When a neutral Li interstitial in NbWV2S8 [P3m1] (36-atom cell) is calculated with r2SCAN+D3(BJ), the maximum host-atom displacement Δr$_{max}$ is 0.142 angstrom.
We ran DFT (r2SCAN) on neutral interstitial argon in tetragonal Sr$_2$PdCu$_4$Sb$_3$ [P$\bar{4}$m2] (supercell size: 30 atoms) and found that its maximum host-atom displacement Δr$_{max}$ is 1.877 angstrom.
When neutral interstitial helium in monoclinic YGa$_3$ [C2/m] (supercell size: 36 atoms) is calculated with DFT (r2SCAN), the maximum host-atom displacement Δr$_{max}$ is 0.211 angstrom.
We ran DFT (r2SCAN) on a neutral N interstitial in Cu4Te2S [P21/m] (28-atom cell) and found that its maximum host-atom displacement Δr$_{max}$ is 0.921 angstrom.
We ran DFT (r2SCAN) on a neutral strontium interstitial in B1 strontium sulfide (supercell size: 32 atoms) and found that its maximum host-atom displacement Δr$_{max}$ is 0.433 angstrom.
We ran rVV10 on neutral interstitial fluorine in triclinic BiIn$_2$Sb$_3$Te$_9$ [P1] (supercell size: 30 atoms) and found that its maximum host-atom displacement Δr$_{max}$ is 1.024 angstrom.
We ran r2SCAN+D3(BJ) on a neutral antimony interstitial in trigonal Bi$_4$Sb$_2$SeTe$_8$ [P3m1] (supercell size: 45 atoms) and found that its maximum host-atom displacement Δr$_{max}$ is 0.468 angstrom.
When neutral interstitial oxygen in tetragonal CaAuBi$_2$ [P4/nmm] (supercell size: 32 atoms) is calculated with DFT (r2SCAN), the maximum host-atom displacement Δr$_{max}$ is 0.397 angstrom.
We ran DFT (r2SCAN) on a neutral chlorine interstitial in monoclinic KTcCl$_3$ [Cc] (supercell size: 40 atoms) and found that its maximum host-atom displacement Δr$_{max}$ is 1.154 angstrom.
When neutral interstitial hydrogen in tetragonal La$_2$Rh$_3$AuGa$_4$ [P$\bar{4}$m2] (supercell size: 30 atoms) is calculated with DFT (r2SCAN), the maximum host-atom displacement Δr$_{max}$ is 0.162 angstrom.
When neutral interstitial hydrogen in tetragonal ordered In$_{0.4}$Ga$_{0.4}$Al$_{0.2}$N [I$\bar{4}$m2] (supercell size: 50 atoms) is calculated with DFT (r2SCAN), the maximum host-atom displacement Δr$_{max}$ is 0.206 angstrom.
We ran DFT (r2SCAN) on a neutral oxygen interstitial in orthorhombic MnSnSb$_2$O$_8$ [Cmmm] (supercell size: 24 atoms) (remark: not the ground state) and found that its maximum host-atom displacement Δr$_{max}$ is 0.711 angstrom.
We ran DFT (r2SCAN) on neutral interstitial boron in orthorhombic Ti$_3$MoSi$_4$ [Cmc2$_1$] (supercell size: 32 atoms) and found that its maximum host-atom displacement Δr$_{max}$ is 0.270 angstrom.
When a neutral molybdenum interstitial in monoclinic Mo$_6$MnTe$_6$ [C2/m] (supercell size: 26 atoms) is calculated with r2SCAN+rVV10 (remark: not the ground state; doubtful), the maximum host-atom displacement Δr$_{max}$ is 1.311 angstrom.
We ran DFT (r2SCAN) on a neutral zirconium interstitial in trigonal Zr$_2$C (dizirconium carbide) [P$\bar{3}$m1] (supercell size: 27 atoms) and found that its maximum host-atom displacement Δr$_{max}$ is 0.202 angstrom.
When a neutral germanium interstitial in tetragonal Zr$_5$TaGe$_4$ [P4/m] (supercell size: 30 atoms) is calculated with DFT (r2SCAN), the maximum host-atom displacement Δr$_{max}$ is 0.521 angstrom.